First-principles data

Q: What does r²SCAN give for tetragonal NbMn<sub>2</sub>Co<sub>4</sub>Al (P4/mmm)?
A: The density is 7.82 g/cm³, the energy above competing phases is 24 meV/atom, the cohesive energy is 4.72 eV/atom and the states at Fermi level is 0.25 per eV per atom.

Q: What does r²SCAN give for orthorhombic VGe (Pnma)?
A: The density is 6.45 g/cm³, the cohesive energy is 4.40 eV/atom and the states at Fermi level is 0.229 per eV per atom.

Q: What does r²SCAN give for orthorhombic LuYPd<sub>4</sub>Ag<sub>4</sub> (Amm2)?
A: The density is 10.60 g/cm³, the energy above competing phases is 16 meV/atom, the cohesive energy is 4.21 eV/atom and the states at Fermi level is 0.17 per eV per atom.

Q: What does r²SCAN give for tetragonal Zr<sub>2</sub>Nb<sub>5</sub>Pb (P4/mmm)?
A: The density is 8.88 g/cm³, the energy above competing phases is 88 meV/atom, the cohesive energy is 5.81 eV/atom and the states at Fermi level is 1.03 per eV per atom.

Q: What does r²SCAN give for tetragonal HfTa<sub>4</sub>Ru (P4mm)?
A: The density is 15.70 g/cm³, the energy above competing phases is 70 meV/atom, the cohesive energy is 7.64 eV/atom and the states at Fermi level is 0.82 per eV per atom.

Q: What does r2SCAN+U give for cubic Ba<sub>2</sub>CuTaO<sub>6</sub> (Fm-3m)?
A: The density is 7.78 g/cm³ and the energy above competing phases is 52 meV/atom.

Q: What does r²SCAN give for rhombohedral LiPt<sub>2</sub>Al<sub>4</sub> (R-3m)?
A: The density is 7.84 g/cm³, the energy above competing phases is -20 meV/atom and the states at Fermi level is 0.31 per eV per atom.

Q: What does rev-vdW-DF2 give for cubic Si(CN<sub>2</sub>)<sub>2</sub> (Pn-3m)?
A: The density is 1.21 g/cm³ and the energy above competing phases is 265 meV/atom.

Task: estimate the r²SCAN result for calcite-type ScBO<sub>3</sub>.
Answer: density 3.44 g/cm³, energy above competing phases -18 meV/atom and cohesive energy 7.02 eV/atom
Experiment gives ScBO3 (R-3c) a density of 3.47 g/cm³ (calcite, X-ray).

Q: What does r²SCAN give for Fe3Pd (Fm-3m)?
A: The density is 8.83 g/cm³, the cohesive energy is 4.51 eV/atom and the states at Fermi level is 0.62 per eV per atom.

Q: What does r2SCAN+rVV10 give for cubic NaSn<sub>2</sub>S<sub>4</sub> (Fd-3m)?
A: The density is 3.83 g/cm³, the energy above competing phases is 108 meV/atom, the cohesive energy is 3.55 eV/atom and the states at Fermi level is 0.50 per eV per atom.

Q: What does SCAN give for triclinic Li<sub>8</sub>Al<sub>16</sub>Nb<sub>5</sub>V<sub>3</sub>N<sub>32</sub> (P1)?
A: The density is 3.65 g/cm³.